a shorted capacitor of tetragonal (P4mm) BaTiO3 (001) between Pt(001) electrodes, 25 cation planes thick, ending in BaO, fcc Pt strained to fit the film, abrupt single-domain model, planes counted from the interface that the polarization points away from by r2SCAN+rVV10 (remark: not checked against measurements) => N(EF) in cation plane 13 4e-10 per eV per cation, N(EF) in cation plane 14 1.6e-08 per eV per cation, N(EF) in cation plane 15 2.5e-10 per eV per cation, N(EF) in cation plane 16 1.3e-07 per eV per cation, N(EF) in cation plane 17 2.1e-09 per eV per cation, N(EF) in cation plane 18 1.8e-06 per eV per cation